DFT results

Task: estimate the HSE result for neutral antisite Pd on the Cu sublattice (Pd_Cu) in Pd5Au2Cu (space group Pbam) (32-atom cell, from the pure elements) (remark: doubtful: it includes the strain energy of another functional's geometry).
Answer: formation energy 0.42 eV

Q: What does PET-OMAD-S (machine-learned potential) give for a neutral Cu vacancy in InCuGa2O4 (space group C2/m) (32-atom cell, from the pure elements)?
A: The formation energy is 0.22 eV.

Q: What does DFT-LDA give for a neutral Na monovacancy (V_Na) in sodium nitride (Na3N) (space group Pm-3m) (32-atom cell, N-rich)?
A: The formation energy is 2.07 eV.

Q: What does r²SCAN give for neutral antisite Ru on the Co sublattice (Ru_Co) in ZrRuCo2B (space group P4/mmm) (30-atom cell, from the pure elements)?
A: The formation energy is -0.43 eV.